Calculated properties

amorphous 1:3:2 indium-gallium-zinc oxide, O atom (bonded to 2 Ga and 1 Zn; 2.61 Å from the defect) at interstitial H (charge -1; as a hydroxyl; nearest metals Ga at 2.3 Å, Zn at 2.4 Å, Zn at 2.7 Å, In at 2.8 Å and Ga at 2.8 Å)
functional: LAK on r2SCAN geometries
remark: such values missed their lab check; a learned potential made the glass; metals trap two of the electrons, and in HSE06 such forms are almost never as stable as charge +1; includes a lasting rearrangement of the glass
quadrupole coupling C_Q of ¹⁷O: 4.06 MHz

initially bare Ru(10-10), after adsorbing 13.1 H per nm², removal of one surface atom as Ru(g), 0.92 nm² cell
functional: RPBE//r2SCAN+rVV10
remark: not checked against measurements; an upper bound; r2SCAN+rVV10's magnetism here may be an artefact
removal energy (at the easiest site found, with any ligands taken from the surface): 7.08 eV

TiN (titanium mononitride) (space group Fm-3m, no. 225), vacancy-mediated migration of Sn, on N's site, paired with a vacancy of N
functional: optB86b-vdW on r2SCAN geometries
remark: not checked against measurements
solute-vacancy binding energy (positive if they attract): 0.25 eV

pristine Re(0001), ordered monolayer of the amine C8H19N (R-NH2 → RNH2*, R = octyl), 4.36 molecules per nm², 2 per cell
functional: r2SCAN+rVV10 on rev-vdW-DF2 geometries
remark: not checked against measurements
reaction energy per molecule (from the uncoated surface and the gas, negative if favourable): -1.64 eV
work function of the uncoated surface: 5.17 eV